DFT results

rVV10 predicts that C8H9N3O2Se2 (P-1) (remark: doubtful) has an electron effective mass m* of 5.13 mₑ.